Calculated properties

With LAK on r2SCAN geometries, we obtain for an O atom (bonded to 2 In and 1 Ga; 3.15 Å from the defect) at an O vacancy (charge 0; the missing O was bonded to 2 In, 1 Ga and 1 Zn; nearest metals Zn at 1.8 Å, In at 1.9 Å, In at 2.7 Å, Ga at 3.3 Å and Ga at 3.5 Å) in amorphous InGaZnO4 (cooled at 270 K/ps) (remark: such values missed their lab check; a learned potential made the glass; includes a lasting rearrangement of the glass) a C_Q(¹⁷O) of 5.11 MHz.

Calculations on an O atom (bonded to 1 In and 2 Ga; 1.70 Å from the defect) at interstitial H (charge -1; as a hydroxyl; nearest metals Ga at 2.4 Å, In at 2.4 Å, Ga at 2.4 Å, In at 2.7 Å and Ga at 2.7 Å) in a-InGaO (In:Ga = 2:1) with LAK on r2SCAN geometries (remark: such values missed their lab check; a learned potential made the glass; the structure isn't a minimum in HSE06; metals trap two of the electrons, and in HSE06 such forms are almost never as stable as charge +1) yield a C_Q(¹⁷O) of -3.59 MHz.

Calculations on an O atom (bonded to 1 In and 3 Zn at 1.91 to 2.16 Å) (the highest in coupling of 3 such) in amorphous In-Zn oxide (In:Zn = 1:3) (defect-free, quenched sample 4) with LAK on r2SCAN geometries (remark: such values missed their lab check; a learned potential made the glass) yield a C_Q(¹⁷O) of 2.71 MHz.

With LAK on r2SCAN geometries, we obtain for an O atom (bonded to 2 In, 1 Ga and 1 Zn; 3.92 Å from the defect) at interstitial H (charge +1; as a hydroxyl; nearest metals Ga at 2.5 Å, Ga at 2.5 Å, In at 2.6 Å, Ga at 2.9 Å and Ga at 3.3 Å) in non-crystalline In–Ga–Zn oxide with [In]:[Ga]:[Zn] = 1:2:1 (remark: such values missed their lab check; a learned potential made the glass) a C_Q(¹⁷O) of 1.78 MHz.

With HSE06 on r2SCAN geometries, we obtain for an O atom (bonded to 3 In; to 4 In without the defect; 2.74 Å from the defect) at an O vacancy (charge +2; the missing O was bonded to 3 In and 1 Zn; nearest metals In at 2.5 Å, In at 2.5 Å, In at 2.6 Å, Zn at 2.7 Å and In at 3.3 Å) in non-crystalline In–Ga–Zn oxide with [In]:[Ga]:[Zn] = 10:1:1 (remark: such values missed their lab check; a learned potential made the glass) a C_Q(¹⁷O) of 3.04 MHz.

Calculations on an O atom (bonded to 1 In and 3 Zn; 3.54 Å from the defect) at an O vacancy holding one H (charge +1; as H on metal; the missing O was bonded to 4 Zn; nearest metals Zn at 2.0 Å, Zn at 2.1 Å, Zn at 2.2 Å, Zn at 2.6 Å and Zn at 3.6 Å) in a-InZnO (In:Zn = 1:5) with r²SCAN (remark: such values missed their lab check; a learned potential made the glass; includes a lasting rearrangement of the glass) yield a C_Q(¹⁷O) of 3.60 MHz and a quadrupolar asymmetry of 0.22.

With HSE06 on r2SCAN geometries, we obtain for an O atom (bonded to 2 In and 1 Zn; 3.03 Å from the defect) at an O vacancy holding one H (charge +1; as H on metal; the missing O was bonded to 1 In, 1 Ga and 1 Zn; nearest metals In at 1.8 Å, Zn at 2.5 Å, Ga at 2.6 Å, In at 3.2 Å and Zn at 3.4 Å) in amorphous In-Ga-Zn oxide (In:Ga:Zn = 1:1:4) (remark: such values missed their lab check; a learned potential made the glass) a C_Q(¹⁷O) of 4.34 MHz.

Calculations on an O atom (bonded to 1 In, 1 Ga and 1 Zn; 2.50 Å from the defect) at an O vacancy holding two H (charge 0; as two H on metals; the missing O was bonded to 3 In; nearest metals In at 2.0 Å, In at 2.2 Å, In at 2.3 Å, Ga at 3.0 Å and Zn at 3.1 Å) in non-crystalline In–Ga–Zn oxide with [In]:[Ga]:[Zn] = 4:2:3 with HSE06 on r2SCAN geometries (remark: such values missed their lab check; a learned potential made the glass) yield a C_Q(¹⁷O) of 5.17 MHz.

With r2SCAN with semicore states, we obtain for an O atom (bonded to 2 In and 2 Ga at 1.86 to 2.19 Å) in amorphous In-Ga-Zn oxide (In:Ga:Zn = 1:3:2) (defect-free, quenched sample 2) (remark: such values missed their lab check; a learned potential made the glass) a C_Q(¹⁷O) of -1.00 MHz.

With r²SCAN, we obtain for an O atom (bonded to 1 Ga and 2 Zn; 3.71 Å from the defect) at an O vacancy holding one H (charge -1; as H on metal; the missing O was bonded to 2 In and 2 Zn; nearest metals In at 1.7 Å, Zn at 1.9 Å, Zn at 2.0 Å, Zn at 2.6 Å and Zn at 3.3 Å) in non-crystalline In–Ga–Zn oxide with [In]:[Ga]:[Zn] = 1:1:2 (remark: such values missed their lab check; a learned potential made the glass; it may ionize in a larger cell; metals trap two of the electrons, and in HSE06 such forms are almost never as stable as charge +1; includes a lasting rearrangement of the glass) a C_Q(¹⁷O) of 4.28 MHz and a quadrupolar asymmetry of 0.71.

Calculations on an O atom (bonded to 1 In, 2 Ga and 1 Zn at 1.86 to 2.57 Å) in amorphous In-Ga-Zn oxide (In:Ga:Zn = 2:2:1) (defect-free, quenched sample 8) with LAK on r2SCAN geometries (remark: such values missed their lab check; a learned potential made the glass) yield a C_Q(¹⁷O) of 3.78 MHz.

With r²SCAN, we obtain for an O atom (bonded to 2 In and 1 Ga; 3.54 Å from the defect) at interstitial H (charge -1; as a hydroxyl; nearest metals Zn at 2.3 Å, Ga at 2.4 Å, Zn at 2.7 Å, In at 2.8 Å and Ga at 2.8 Å) in amorphous In-Ga-Zn oxide (In:Ga:Zn = 3:1:2) (remark: such values missed their lab check; a learned potential made the glass; it may ionize in a larger cell; metals trap two of the electrons, and in HSE06 such forms are almost never as stable as charge +1; includes a lasting rearrangement of the glass) a C_Q(¹⁷O) of -2.58 MHz and a quadrupolar asymmetry of 0.88.

With HSE06 on r2SCAN geometries, we obtain for an O atom (bonded to 1 In, 1 Ga and 1 Zn at 1.83 to 2.13 Å) in non-crystalline In–Ga–Zn oxide with [In]:[Ga]:[Zn] = 2:1:1 (sample 2, generated by quenching, no defect introduced) (remark: such values missed their lab check; a learned potential made the glass) a C_Q(¹⁷O) of 5.18 MHz.

Calculations on an O atom (bonded to 1 Ga and 2 Zn; to 1 In, 1 Ga and 2 Zn without the defect; 2.92 Å from the defect) at an O vacancy (charge +2; the missing O was bonded to 1 In, 1 Ga and 1 Zn; nearest metals Zn at 2.4 Å, Ga at 2.7 Å, In at 2.8 Å, Zn at 3.2 Å and Zn at 3.3 Å) in non-crystalline In–Ga–Zn oxide with [In]:[Ga]:[Zn] = 5:1:6 with HSE06 on r2SCAN geometries (remark: such values missed their lab check; a learned potential made the glass) yield a C_Q(¹⁷O) of 4.15 MHz.

With HSE06 on r2SCAN geometries, we obtain for an O atom (bonded to 2 In and 2 Zn; 2.26 Å from the defect) at interstitial H (charge -1; as a hydroxyl; nearest metals Ga at 2.5 Å, Zn at 2.7 Å, In at 2.7 Å, Zn at 3.1 Å and In at 3.2 Å) in non-crystalline In–Ga–Zn oxide with [In]:[Ga]:[Zn] = 4:1:1 (remark: such values missed their lab check; a learned potential made the glass; it may ionize in a larger cell; metals trap two of the electrons, and in HSE06 such forms are almost never as stable as charge +1) a C_Q(¹⁷O) of -1.79 MHz.

Calculations on an O atom (bonded to 2 In and 1 Ga; to 2 In, 1 Ga and 1 Zn without the defect; 2.51 Å from the defect) at an O vacancy (charge +2; the missing O was bonded to 1 Ga and 2 Zn; nearest metals Zn at 2.4 Å, Ga at 2.5 Å, Zn at 2.7 Å, Zn at 3.0 Å and Zn at 3.4 Å) in non-crystalline In–Ga–Zn oxide with [In]:[Ga]:[Zn] = 5:1:3 with r²SCAN (remark: such values missed their lab check; a learned potential made the glass; includes a lasting rearrangement of the glass; the sign means little, as η is near 1) yield a C_Q(¹⁷O) of 4.45 MHz and a quadrupolar asymmetry of 0.98.